Calculated properties

Compound	Case	Method	Remark	Result
a-HfO2 slab with 6.7 surface OH per nm²	tris(methylcyclopentadienyl)yttrium adsorbed on a full inhibitor layer of butanethiol (bound by BuSH + OH* → C4H9S* + H2O; 3.3 per nm²), 1.19 nm² surface unit cell	transition-state theory on optB88-vdW//r²SCAN+rVV10	not checked against measurements; crowded by its periodic images; one patch of a glass that a learned potential made; with estimated vibrations	k_B T² d ln k_des/dT for molecular desorption at 250 °C 1.15 eV; log10(k_des/s⁻¹) for molecular desorption at 150 °C 4.5; log10(k_des/s⁻¹) for molecular desorption at 250 °C 7.1; log10(k_des/s⁻¹) for molecular desorption at 350 °C 8.9
amorphous SiO2 with 4.1 OH per nm²	H2O adsorbed on a full inhibitor layer of butanoic acid (bound by nPrCOOH + OH* → C4H7O2* + H2O; 3.4 per nm²), 1.45 nm² cell	transition-state theory on r²SCAN+rVV10	this method missed its lab check on layers' densities and losses; one patch of a glass that a learned potential made; the slab has a lower form	k_B T² d ln k_des/dT for molecular desorption at 250 °C 0.46 eV; log10 of the prefactor of molecular desorption in s⁻¹ at 250 °C 16.1; log10(k_des/s⁻¹) for molecular desorption at 150 °C 10.6; log10(k_des/s⁻¹) for molecular desorption at 250 °C 11.7; log10(k_des/s⁻¹) for molecular desorption at 350 °C 12.3; log10(k_des/s⁻¹) for molecular desorption at 450 °C 12.8
clean W(110)	tetrakis(dimethylamido)zirconium adsorbed on a full inhibitor layer of aniline (bound by aniline → C6H6N* + ½ H2; 2.7 per nm²), less one molecule per cell,, 1.48 nm² surface unit cell	transition-state theory on optB88-vdW//r²SCAN+rVV10	not checked against measurements; its electronic state is in doubt; with estimated vibrations	k_B T² d ln k_des/dT for molecular desorption at 250 °C 1.02 eV; log10(k_des/s⁻¹) for molecular desorption at 150 °C 6.8; log10(k_des/s⁻¹) for molecular desorption at 250 °C 9.2; log10(k_des/s⁻¹) for molecular desorption at 350 °C 10.7
bare TiN(100) slab	tricarbonyl(1,3-cyclohexadiene)ruthenium adsorbed on a full inhibitor layer of trimethoxy(propyl)silane (bound by Si(nPr)(OMe)3 → SiC5H13O2* + CH3O*; 1.7 per nm²), less one molecule per cell,, 1.78 nm² surface unit cell	transition-state theory on r²SCAN+rVV10	not checked against measurements; with estimated vibrations	k_B T² d ln k_des/dT for molecular desorption at 250 °C 1.09 eV; log10 of the prefactor of molecular desorption in s⁻¹ at 250 °C 19.8; log10(k_des/s⁻¹) for molecular desorption at 150 °C 6.8; log10(k_des/s⁻¹) for molecular desorption at 250 °C 9.3; log10(k_des/s⁻¹) for molecular desorption at 350 °C 11.0
clean Ru(0001)	H2O adsorbed on a full inhibitor layer of methanesulfonic acid (bound by MeSO3H → CH3SO3* + ½ H2; 5.7 per nm²), 1.57 nm² surface unit cell	transition-state theory on r²SCAN+rVV10	this method missed its lab check on layers' densities and losses; the reference surface relaxed to a lower form	k_B T² d ln k_des/dT for molecular desorption at 250 °C 0.42 eV; log10 of the prefactor of molecular desorption in s⁻¹ at 250 °C 14.8; log10(k_des/s⁻¹) for molecular desorption at 150 °C 9.7; log10(k_des/s⁻¹) for molecular desorption at 250 °C 10.7; log10(k_des/s⁻¹) for molecular desorption at 350 °C 11.3; log10(k_des/s⁻¹) for molecular desorption at 450 °C 11.8